| Formula | Symmetry | System | Method | ²⁷Al quadrupolar coupling constant [MHz] | Spin density integrated over the atom's Voronoi cell [electrons] |
|---|---|---|---|---|---|
| aluminum nitride (AlN) | - | V_N–Mg_Al center, charge +1, spin 1/2, about Cs symmetry, nucleus: Al with 3 N at 1.82 to 1.83 Å, 3.6 Å from the atom with the most spin | DD-PBE0 on HSE06 geometries | 28.4 | 0.098 |
| α-Al2O3 | R-3c | C on O's site next to Mg on Al's site, charge 0, spin 1/2, about C1 symmetry, nucleus: Al with 5 O at 1.87 to 1.98 Å and 1 C at 1.94 Å, 1.94 Å from the atom with the most spin | r2SCAN on HSE06 geometries | -12.1 | -0.003 |